With r2SCAN+rVV10, we obtain for a surface Hf atom (bonded to 3 O and 4 F, and to N of the adsorbate; 2.6 Å below the adsorbate-free surface's top heavy atom) beside intact adsorbed SiMe3(NHSiMe3) on amorphous HfO2 with 6.7 F per nm² (coverage 0.84 per nm²) (remark: one small patch, and a learned potential made the glass; the surface is metastable, as it has a lower form) a shortest bond length Hf-O of 2.02 Å, a longest bond length Hf-O of 2.06 Å, a shortest bond length Hf-F of 2.21 Å, a longest bond length Hf-F of 2.53 Å and a bond length Hf-N (to the adsorbate) of 2.42 Å.